compound & method & remark & ΔE_f [Mo(s), HBr(g), NH3(g), H2(g) reference] [eV] \\
\hline
Mo(HBr)(NH2) adsorbed on Mo/N-terminated β-Mo2N(001) & optB88-vdW//rev-vdW-DF2 & the same calculation in rev-vdW-DF2 missed its lab check & -0.33 \\